rev-vdW-DF2 gives H2(ad) → 2 H(ad) on Ru(0001) (EtCp precoverage: 1.3 nm⁻²) (supercell area of 1.59 nm²) (remark: this method missed its lab check on clean surfaces' barriers; an adsorbed state may be short-lived) an activation barrier from the adsorbed reactant of 0.05 eV. DFT-r2SCAN gives O at the Mo Σ3 (112) symmetric tilt GB with [1-10] tilt axis (bcc) (1 solute atom per 0.73 nm²) (remark: not checked against measurements) a free-surface segregation energy from an interstitial site in bulk Mo (negative if bound) (solute left where the cleavage finds it) of -4.09 eV. HISS gives silicon dangling bond with two N neighbors and one O neighbor, near the interface between Si(001) and Si2N2O (a-Si2N2O side of interface 2, d = 3.4 Å) (remark: one site in one model; the same calculation in HSE06 missed its lab check) an effective correlation energy U (charge 0) of -0.13 eV. r²SCAN on r²SCAN+rVV10 geometries gives a C atom (in C4F5; bonded to 2 F and C) of reacted hexafluorobutadiene (split into C4F5 (on N) and F (on Si)) on non-crystalline Si3N4 functionalized with NH2 at 4.3 groups/nm² and NH at 4.3 groups/nm² (θ = 0.86 nm⁻²) (remark: one small patch, and a learned potential made the glass; the surface is metastable, as it has a lower form; other products may be lower; less sure, as electrons probably drifted into a level that the hole pulls down) a Bader charge of C (with the core hole, counting its charge) of 0.24 e and an adsorbate's gain of Bader electrons with the core hole (which overstates the charge transfer) of 0.20. transition-state theory on r²SCAN+rVV10 gives the reaction Ru(EtCp)2 → C14H17Ru* + H* (by C-H scission, on the surface's metal atoms; Ru(EtCp)2 = bis(ethylcyclopentadienyl)ruthenium) at a full inhibitor layer of ethanol (bound by EtOH → C2H5O* + ½ H2; 6.7 per nm²) on clean TiN(100) surface (at a gas pressure of 10 Pa, in a 1.78 nm² simulation cell) (remark: not checked against measurements; assumes that the H is carried off; no saddle was found; other bonds change too; the products lie above the transition state; with estimated vibrations) a log10 of the net rate per site in s⁻¹, ignoring competing reactions (150 °C) of -20.4, a log10 of the net rate per site in s⁻¹, ignoring competing reactions (250 °C) of -16.7 and a log10 of the net rate per site in s⁻¹, ignoring competing reactions (350 °C) of -14.1. ωB97M-V//ωB97X-D3(BJ) predicts that gaseous SiEt4 (name: tetraethylsilane) (remark: not checked against measurements) has a vertical ionization energy of 9.62 eV and an adiabatic ionization energy of 8.64 eV. rev-vdW-DF2 predicts that Mg substituting for one Al atom at a depth of 2.4 Å in Al(111) has a height of Mg above the clean surface's top atoms of -2.33 Å, a displacement of Mg from the lattice site of 0.06 Å, a distance from Mg to the nearest Al of 2.87 Å, a Bader charge of Mg of 1.43 e and a largest displacement of a host atom of 0.10 Å. transition-state theory on rev-vdW-DF2//r²SCAN+rVV10 gives dichlorobis(cyclopentadienyl)hafnium adsorbed on a full inhibitor layer of aniline (bound by aniline → C6H6N* + ½ H2; 2.0 per nm²), less one molecule per cell, on clean W(110) (at a gas pressure of 10 Pa, in a 1.48 nm² simulation cell) (remark: not checked against measurements; with estimated vibrations) a log10 of the equilibrium fractional coverage by the intact molecule, ignoring reactions (250 °C) of -1.0.